Computed values

Task: estimate the DFT-r2SCAN result for CuNi₂Co (P4/mmm, No. 123).
Answer: largest atomic moment 2.08 μB, magnetisation 0.87 T, size of the spin polarisation at Fermi level 61 % and lead of parallel spins over the best other order 54 meV per magnetic atom